Simulation summary

formula, system, functional, on-site IFC of Pd (softest axis) [eV/Å²], intermediate principal on-site spring constant k_mid of palladium [eV/Å²], maximum principal value of the onsite force-constant tensor Φii of the palladium atom [eV/Å²]
zinc(II) oxide (ZnO), "Pd_{Zn}, q = +1, 3 unpaired spins", DFT-PBEsol, 9.5, 10.4, 10.4